formula & space group & system & method & remark & result \\
\hline
AlN(0001) with 0.75 ML NH$_{2}$ and 0.25 ML NH$_{3}$ on top Al sites & - & one impact of a neutral 25 eV Ar atom, perpendicular incidence, path missing H (0.5 Å above the top) by 0.88 Å and H (0.3 Å above the top) by 0.77 Å, slab temperature 0 K, depth origin at the host's highest atom, increasing downward & r2SCAN molecular dynamics & the total energy wasn't well conserved; one trajectory, not a mean & kinetic energy of the substrate at t = 1.2 fs 0.00 eV; kinetic energy of the substrate at t = 7.1 fs 0.00 eV; kinetic energy of the substrate at t = 13 fs 0.19 eV; kinetic energy of the substrate at t = 20.4 fs 4.60 eV; kinetic energy of the substrate at t = 35.5 fs 14.21 eV; kinetic energy of the substrate at t = 71.1 fs 7.01 eV \\
amorphous Y$_{2}$Si$_{2}$O$_{7}$ with one added Ir atom & - & charge state +1, averaged over the lowest-energy site in each cell & r²SCAN & a learned potential made the glass & electrons lost by Ir according to Bader charge analysis 0.45 e; M$_{tot}$ 0.0 Bohr magnetons \\
intermediate of Si-Si bond oxidation by HO$_{2}$⁻ in water, computed on the SiH(SiH$_{3}$)$_{2}$-SiH$_{3}$ cluster model of silicon & - & 4 further explicit waters, etchant at 1 mol/L, multistep oxidation; at this point: with the bond whole & ωB97M-V/SMD//B3LYP-D4 & - & WBI of the Si–Si bond to the leaving group 0.94; IAO net charge q(Si) of the central atom -0.02 e; leaving-silicon IAO charge 0.55 e \\
N on O's site near the interface of amorphous Al2O3 on amorphous InGaZnO4 & - & 0.6 Å into the amorphous InGaZnO4 from interface 2, at a site bonded to 1 Al + 1 Ga + 1 In & HISS & one site in one model; includes a wider rearrangement of the stack; not converged with the cell's size; an unsure charge correction; its depth differs with its charge; the same calculation in HSE06 missed its lab check & (+5/+1) charge transition level above the VBM of amorphous InGaZnO$_{4}$ 2.15 eV \\
NH$_{4}$⁺-assisted cleavage by F⁻ of the Si–N bond in a Si(CH$_{3}$)(NH$_{2}$)$_{2}$-NHSiH$_{3}$ cluster representing SiCN in water & - & with 3 extra water molecules treated explicitly, 1 mol L⁻¹ preassembled etchant, via an associative pathway & B3LYP-D4/C-PCM & this method missed its lab check; probably overstates the barrier, as another protonated group would leave first; ωB97M-V's Si-N barriers are far below those from measured etch rates & Gibbs free energy increase at 25 °C between the two points that define the ωB97M-V barrier 57.1 kJ/mol \\
monoclinic ZrO$_{2}$ & - & pair made of a H interstitial and substitutional Cl on the O site, charge -1, spin 1/2, on the O site with 3 Zr at a mean 2.09 Å, about C1 symmetry, nucleus: Zr with 6 O at 2.12 to 2.30 Å and 1 Cl at 2.47 Å, with the most spin & PBEsol on HSE06 geometries & not checked against measurements & ⁹¹Zr quadrupole coupling constant C$_{Q}$ -23.8 MHz \\
bixbyite In2O3 & Ia-3 & N on O's site, charge +2, spin 1/2, about C1 symmetry, nucleus: O with 1 N at 1.39 Å and 2 In at 2.21 to 2.48 Å, 1.39 Å from the atom with the most spin & r2SCAN on HSE06 geometries & in a test radical the isotropic part was over 25% off the all-electron value & ¹⁷O isotropic hyperfine coupling constant -41.6 MHz; anisotropic ¹⁷O hyperfine coupling constant b (A∥ = a + 2b) -44.5 MHz \\
amorphous In-Ga-Zn oxide (In:Ga:Zn = 5:1:6) & - & In atom (with a share of the trapped electrons; neighbours O at 2.15, 2.17, 2.24 and 2.49 Å; nearest metal Zn at 2.72 Å; 3.1 Å from the defect) at interstitial H (charge -1; as a hydroxyl; nearest metals Zn at 2.4 Å, Zn at 2.4 Å, In at 2.6 Å, In at 2.7 Å and Ga at 3.1 Å) & r²SCAN & such values missed their lab check, which had only other elements; a learned potential made the glass; it may ionize in a larger cell; metals trap two of the electrons, and in HSE06 such forms are almost never as stable as charge +1 & C_Q(¹¹⁵In) -310 MHz; quadrupole asymmetry parameter η 0.76 \\
α-Ga$_{2}$O$_{3}$ (R-3c) doped with Cl on 2.08% of the O sites (1.3×10²¹ cm⁻³) & - & periodically doped with neutral impurities, r2SCAN cell parameters from before doping, excluding SOC & r²SCAN & not checked against measurements & Fermi-surface band velocity as a fraction of the undoped band's, corrected for folding by the dopant superlattice 0.99; unfolded spectral weight at the Fermi level 98 %; fraction of the band's weight on chlorine at the Fermi surface 1.0 %; contribution of the replaced host atom to the band at the Fermi surface before doping 1.0 % \\
Si at the Mo(110)/TaN(0001) coincidence interface with N-terminated WC-type TaN & - & solute coverage 1 atom per 1.05 nm², 15:14 coincidence cell, 0.4° rotation, TaN strained 1.4% and -0.7% & r²SCAN & not checked against measurements; an idealized interface, with no sites tried inside the TaN; the fracture surfaces are metastable & E$_{seg}$^FS, solute from a bulk substitutional site in Mo to the TaN fracture surface (negative = binding) -1.24 eV \\
TaN(001)/m-HfO$_{2}$(001)/TaN(001) stack & - & Al on Ta's site (0.3 Å outside the electrode's outer plane; nearest its centre are Al at 0.0 Å, O at 1.8 Å and N at 1.8 Å) in a stack & PBEsol on r2SCAN geometries & atoms' shifts narrowly missed their lab check; one small model of the interface; the stack has a lower, rebuilt form; includes a wider rearrangement of the stack & initial-state contribution to the defect-induced O 1s binding-energy shift of an atom 1.8 Å from the defect's center 0.46 eV; initial-state contribution to the defect-induced N 1s binding-energy shift of an atom 1.8 Å from the defect's center -0.05 eV; defect-induced N 1s XPS binding energy shift in the initial-state approximation for the one atom of the lower-valued of 2 types located 1.9 Å from the center of the defect -0.85 eV; defect-induced N 1s BE shift without final-state effects (one atom 1.9 Å from the defect center, higher signed value of the 2 site types there) -0.42 eV; initial-state contribution to the defect-induced Ta 4f binding-energy shift of an atom 2.8 Å from the defect's center -0.24 eV; initial-state contribution to the defect-induced Ta 4f binding-energy shift of an atom 2.9 Å from the defect's center 0.17 eV \\
dissociation of adsorbed Si$_{2}$H$_{6}$ into 2 SiH$_{3}$* on Si-terminated Mo$_{3}$Si(110) precovered with 3.7 N(CH$_{3}$)$_{2}$ nm⁻² & - & 1.35 nm² surface supercell & RPBE//rev-vdW-DF2 & the layer rearranges into a higher form than its reference, and a lower one may exist; an adsorbate has partly split; an adsorbed state may be short-lived; the search may have missed a lower arrangement of the layer; the top lies below the separated reactants or products & intrinsic activation energy of the surface step, from the adsorbed reactant 0.33 eV \\
SiH3(NMe2) adsorbed on bare tetragonal SrTiO3(001), TiO2-ended & - & adsorbed as the whole molecule, 0.83 per square nanometre & r2SCAN+rVV10 & not checked against measurements; the real surface's reconstruction is left out & adsorption energy (negative if bound) -2.29 eV \\
molecular N$_{2}$ interstitial defect in amorphous InZnO (In/Zn = 1/3) & - & mean across sites adjacent to voids & HSE06 (relaxed in HSE06) & a learned potential made the glass; not checked against measurements; a lower hop is often missed; one hop doesn't show how mobile it is; the sites that gave a value needn't be typical & lowest single-hop migration barrier of N$_{2}$ in charge state 0 1.46 eV \\
H$_{3}$PO$_{4}$-assisted hydrolysis of the Ge–Si bond in the SiGe cluster model GeH$_{2}$(OH)-SiH$_{3}$ in aqueous solution & - & microsolvated by 3 additional H2O, c(etchant) = 1 mol/L, direct path without an adduct & r2SCAN-D4/SMD//B3LYP-D4 & this method missed its lab check; ωB97M-V's barriers for Ge and SiGe are far above those from measured etch rates & largest free energy barrier at 25 °C measured from the reactants or any preceding minimum 160.0 kJ/mol; per-bond log10 TST rate (rate in s⁻¹) for 1 M etchant at T = 25 °C -15.2 \\
2H-phase MoSe$_{2}$ (P63/mmc) with 6.25% substitution of Te for Se (dopant density 2.0×10²¹ cm⁻³) & - & periodically doped bulk layered solid, neutral dopants, cell held at the pristine r2SCAN+rVV10 size and shape, no spin-orbit interaction & LAK on r2SCAN+rVV10 geometries & not checked against measurements & height of the conduction valley at 0.25 of the K-to-H distance above the conduction band minimum in the pristine host 0.172 eV; doping-induced change in the energy of the conduction valley at 0.25 of the way along K→H relative to the CBM 0.075 eV; E$_{VBM}$ − E$_{v}$(K) in the undoped host 0.315 eV; change in the K-point valence valley depth below the VBM due to doping -0.021 eV \\
(110) surface of MgF$_{2}$ & - & reaction MgI* + F* + HI(g) → MgI2* + HF(g) at a top Mg atom (originally bonded to 5 F), surface unit cell of 1.58 nm² & RPBE//r2SCAN+rVV10 & not checked against measurements; a state may be metastable & energy of reaction for ligand uptake 1.66 eV \\
a regular Si atom (as a self-trapping site) near the interface of amorphous SiO2 on amorphous InGaZnO4 & - & 0.4 Å into the amorphous SiO2 from interface 2, at a site bonded to 4 O & r²SCAN & one site in one model; shallow levels aren't counted & only stable charge state within the gap of amorphous InGaZnO$_{4}$ 0.00 e \\
ordered Hf$_{0.5}$Zr$_{0.5}$O$_{2}$ & Pc & pair made of substitutional Si on the Hf site and substitutional La on the Hf site, polar orthorhombic phase, Hf and Zr in alternate (001) planes, charge 0, spin 1/2, about C1 symmetry, nucleus: O with 1 Si at 1.69 Å, 1 Zr at 2.26 Å and 1 La at 2.61 Å, 2.09 Å from the atom with the most spin & PBEsol on HSE06 geometries & a lower, rearranged state exists & ¹⁷O isotropic hyperfine coupling constant -61.3 MHz; anisotropic ¹⁷O hyperfine coupling constant b (A∥ = a + 2b) -50.1 MHz; eQV_zz/h at the ¹⁷O nucleus 5.90 MHz; spin density integrated over the atom's Voronoi cell 0.314 electrons \\
Ru & P6$_{3}$/mmc & vacancy-assisted Os migration, substitutional on the Ru site, paired with V_Ru & RPBE on r2SCAN geometries & the same calculation in r2SCAN missed its lab check on differences between solutes & activation energy of diffusion with equilibrium vacancies 5.11 eV; Q at fixed vacancy concentration 2.47 eV \\
amorphous In-Ga oxide (In:Ga = 1:5) & - & O atom (bonded to 1 In and 2 Ga; 2.68 Å from the defect) at an O vacancy holding one H (charge -1; as H on metal; the missing O was bonded to 1 In and 2 Ga; nearest metals Ga at 1.8 Å, In at 2.1 Å, Ga at 2.1 Å, Ga at 3.4 Å and Ga at 3.6 Å) & r²SCAN & such values missed their lab check; a learned potential made the glass; metals trap two of the electrons, and in HSE06 such forms are almost never as stable as charge +1 & ¹⁷O C_Q 4.93 MHz; quadrupole asymmetry parameter η 0.77 \\
H_i at the Si$_{3}$N$_{4}$/GaN interface for both polarities of GaN & - & 2.5 Å into the GaN from interface 2, the N face, (000-1), of GaN against Si3N4, bonded to 1 N at charge +1, bonded to 2 Ga at charge -1, Fermi level at the VBM of GaN, against H2 molecules & HSE & one site in one model; the H stays a proton, with its electrons on the stack's own atoms; not checked against measurements & formation energy for a defect charge of 0 1.67 eV \\
scission by aqueous OH⁻ of the Ge–N bond in a GeF$_{3}$-NH$_{2}$ cluster modeling the oxidized surface of germanium nitride & - & associative pathway, 3 additional explicit waters, etchant concentration 1 mol/L & ωB97M-V/SMD//B3LYP-D4 & this method missed its lab check & G$_{rel}$ of the 4th TS (Ge–N bond-breaking step, 25 °C, separated reactants as reference) -91.5 kJ/mol; ΔG of the product complex vs. separated reactants (25 °C) -115.5 kJ/mol \\
Nb & - & V$_{Nb}$-mediated Sn$_{Nb}$ diffusion, path: the lowest for long-range travel & RPBE & a rival form or path lies close; an unconfirmed saddle; the same calculation in PBEsol missed its lab check & minimum eigenvalue of ΔP$_{ij}$ = P$_{ij}$(saddle) − ⟨P$_{ij}$(ground state)⟩, averaged over orientations, P being the elastic dipole tensor (positive for expansion) -3.4 eV; ΔP$_{2}$ (ΔP$_{1}$ ≤ ΔP$_{2}$ ≤ ΔP$_{3}$), principal values of the saddle-point elastic dipole minus the orientation-averaged ground-state dipole, positive = expansive 1.6 eV; ΔP$_{max}$, largest principal elastic dipole of the transition state after subtracting the orientation-averaged ground-state dipole (positive for dilatation of the crystal) 3.3 eV \\
supported 6-atom Ag cluster on hydroxylated m-HfO$_{2}$($\bar{1}$11) bearing 2.3 terminal and 2.3 bridging OH groups per square nanometre & - & adsorption only, no surface reaction & GGA-PBEsol & the same calculation in r2SCAN+rVV10 missed its lab check & energy difference between heaped or upright and flat-lying structures (former minus latter) -0.39 eV \\
reaction Ni(tmeda)Cl2* → Ni(CH3N(CH3)CH2CHN(CH3)CH3)Cl2* + H* on Al/Ni-terminated NiAl(110) precovered with 21.9 Ni per nm² & - & 1.64 nm² cell, tmeda: tetramethylethylenediamine & harmonic transition-state theory on rev-vdW-DF2 & this method missed its lab check on clean surfaces' barriers; the program warned about an electronic state; an adsorbed state may be short-lived; the barrier may be too low, as DFT didn't follow the whole path; may be too fast, as any rise to the separated fragments isn't counted & log10 of the forward rate constant in s⁻¹ at 200 °C 1.7; log10 of the forward rate constant in s⁻¹ at 300 °C 3.7; log10 of the forward rate constant in s⁻¹ at 400 °C 5.1 \\
partially Cl-substituted Ge(100)-(2×1):H (one H per dimer atom, 0.8 H nm⁻² exchanged for Cl) & - & removal of one surface atom as GeCl(g), surface unit cell of 1.28 nm² & r2SCAN+rVV10 & not checked against measurements; an upper bound & minimum removal energy over the sites sampled, any ligands coming from the surface 5.12 eV \\
gaseous Cu(CNMe) & - & name: (methyl isocyanide)copper & binary-encounter-Bethe (BEB) theory on G0W0 levels//ωB97X-D3(BJ) & not checked against measurements & ⟨σ$_{ion}$ v⟩ for Maxwellian electrons at kT_e = 2 eV 2.5e-15 m³/s; ⟨σ$_{ion}$ v⟩ for Maxwellian electrons at kT_e = 3 eV 9e-15 m³/s; ⟨σ$_{ion}$ v⟩ for Maxwellian electrons at kT_e = 5 eV 3.1e-14 m³/s; ⟨σ$_{ion}$ v⟩ for Maxwellian electrons at kT_e = 10 eV 1e-13 m³/s \\
α-cristobalite SiO$_{2}$(101) surface with 4.9 single silanol groups per nm² & - & band of the O-H stretch of weakly hydrogen-bonded OH bonded to Si and Zn (one mode per cell) at the reacting site after the step Zn-O-H* + Hf(NMe2)4 → Zn-O-Hf(NMe2)3* + HNMe2 (earlier: ZnMe2 binds at O-H and loses Me as CH4, then H2O replaces the grafted group's Me with OH, releasing CH4), 1.6 nm² supercell & GGA-PBEsol & such values missed their lab check in r2SCAN+rVV10; the product may have lower forms & harmonic normal-mode frequency 3449 1/cm \\
gaseous SbCl3(NMe3)⁻ & - & doublet, anion of: trichloro(trimethylamine)antimony & ωB97X-D3(BJ) & - & zero-point energy E$_{ZP}$ 3.392 eV \\
polar orthorhombic (Pca21) Hf0.5Zr0.5O2 with Y on 6.25% of the cation sites and Cl on 3.12% of the anion sites & - & stress-free, one quasi-random Hf15Zr15Y2O62Cl2 cell, single domain, axis 1 the long one and 3 along the polarization as counted from fluorite & LDA & not checked against measurements & piezoelectric stress coefficient e$_{33}$ -1.71 C m⁻²; piezoelectric stress coefficient e$_{31}$ -1.23 C m⁻²; piezoelectric stress coefficient e$_{32}$ -1.59 C m⁻²; piezoelectric stress coefficient e$_{15}$ -0.16 C m⁻²; piezoelectric stress coefficient e$_{24}$ 0.63 C m⁻² \\
amorphous Ga$_{2}$O$_{3}$ & - & O atom (bonded to 3 Ga at 1.81 to 2.09 Å), undefected host, quenched structure no. 5 & HSE06 on r2SCAN geometries & such values missed their lab check; a learned potential made the glass; the sign means little, as η is near 1 & ¹⁷O C_Q -5.32 MHz \\